Simulation summary

compound	space group	case	lab value	method	remark	result
BiCu2AsS4	Pmn21	-	-	r²SCAN+D4	-	magnetization M 0.00 μB per atom
Cs3ErAs2 (111) surface	Ia-3	-	-	r²SCAN	-	surface formation energy 0.25 J m⁻²
BaMoF6	P-1	-	-	r²SCAN	-	ρ_calc 4.96 g/cm3; ΔE vs. competing phases -54 meV/atom; cohesive energy per atom 4.96 eV/atom
Li2Hf6Os5Cu2Sb6 (11-2) surface	C2	-	-	r²SCAN	may be polar	surface formation energy 1.54 J m⁻²
LiAlC	F-43m	-	-	r²SCAN	-	formation energy from the elements -0.20 eV/atom
BiCuO2	P2_1/m	-	-	r²SCAN	-	ρ_calc 7.83 g/cm3; ΔE vs. competing phases 49 meV/atom; cohesive energy per atom 3.93 eV/atom
Mg2Zn5O7	P21	-	-	HSE	-	calculated bandgap 3.26 eV
Mn2Co5Ir13	P4/mmm	-	-	r²SCAN	-	formation energy from the elements -0.07 eV/atom
corundum-type In2O3	R-3c	-	In2O3 (bixbyite, Ia-3): band gap = 2.9 eV	evGW0 from r²SCAN	-	minimum direct band gap (evGW0) 3.24 eV
LiScC (110) surface	F-43m	-	-	r²SCAN	-	surface formation energy 1.49 J m⁻²
ZnInAl2AsSe4	C2	-	-	HSE	-	calculated bandgap 2.29 eV
ordered Zr2W1.5Mo1.5Re	R-3m	-	-	r²SCAN	-	G 82 GPa; tensile modulus 220 GPa
Mg5Sn3Si2P10	I-4	(100) surface	-	r²SCAN+rVV10	-	surface formation energy 1.01 J m⁻²
RuSn	P2_13	-	-	r²SCANh	-	calculated bandgap 0.45 eV
CuGaSiSe4	I-4	(100) surface, slab: large	-	the study of adsorption in HSE06+D4 (starting from r²SCAN's structures)	-	CO adsorption energy (HSE06+D4) -0.81 eV
BiInHf2O8	P2	-	-	r²SCAN	-	calculated bandgap 1.91 eV
Ni3Cu3Ge2Si	P-62m	-	-	r²SCAN	-	formation energy from the elements -0.12 eV/atom
RhHg2 (100) surface	P4/mmm	sites: 1	-	RPA, on RPBE's structures	-	E_ads(O) from the RPA 1.07 eV; OH adsorption energy E_ads calculated within the random-phase approximation (RPA) 0.14 eV; E_ads(O) − E_ads(OH) (RPA) 0.92 eV
SbAsI6	R3	-	-	the study of doping limits (r²SCAN+rVV10, against HSE06's band edges)	-	p-type Fermi-level pinning energy above the valence-band maximum 0.38 eV; n-type Fermi-level pinning position below the conduction band edge 1.26 eV; lower of the n-type and p-type doping limits 0.38 eV
ErCu2Al3	P6/mmm	-	-	r²SCAN	-	formation energy from the elements -0.47 eV/atom
B2TeO6	P-1	-	-	r²SCAN+rVV10	-	calculated direct gap Eg^dir 4.16 eV
ZnAlIO6	P-31c	-	-	r²SCAN	-	self-trapping energy for holes 0.71 eV; energy of the self-trapped hole level above the valence band maximum 1.89 eV
Ca2Th3Ge3C (10-10) surface	P6_3/mcm	-	-	r²SCAN	-	work function φ 4.15 eV
TlAg14In6Ga7O28	P-3	-	-	r²SCANh	-	formation energy from the elements -1.23 eV/atom